First-principles data

With r²SCAN with a full core hole, we obtain for an O atom (neighbours Ga at 1.93 Å (which has 5 O), In at 2.07 Å (6 O), In at 2.19 Å (6 O)) in a-In–Ga–Zn–O with cation ratio In:Ga:Zn = 3:1:1 (defect-free, quenched sample 7, 1 eV broadening, energy scale calibrated to ZnO's measured peak) (remark: not checked against measurements; a learned potential made the glass) a peak cross-section of the O K-edge absorption (1st of 3 peaks) of 0.94 Mb, a peak cross-section of the O K-edge absorption (2nd of 3 peaks) of 0.71 Mb and a peak cross-section of the O K-edge absorption (3rd of 3 peaks) of 0.49 Mb.
Calculations on RbNbO₃ ilmenite (stress-free, space group R-3) with HSE06 on r²SCAN+rVV10 geometries (remark: not checked against measurements; the ilmenite-type cell's phonons weren't tested) yield a calculated band gap of 5.5 eV.